First-principles data

rev-vdW-DF2 predicts that the band of the C-O stretch of CO bonded to Ru (the higher in wavenumber of 2 such; one mode per cell) at the reacting site after the step O-H* + RuCpEt(CO)2 → O-Ru(C5H5)(CO)2* + C2H6 on alpha-cristobalite SiO$_2$ (101) surface carrying 4.9 × 10¹⁴ single silanols/cm² (1.6 nm² per periodic cell) (remark: the product may have lower forms) has an average bond length for the stretching mode of 1.157 angstrom.